1. VTaC2 (space group R-3m), (11-20) surface, 6.2 Å film: DFT-PBE density of states within about 0.2 eV of the Fermi level 0.586 states/eV per atom
2. Ta2VC3 (space group Immm), (010) surface, 8.7 Å film: DFT-PBEsol surface energy 1.7 J/m2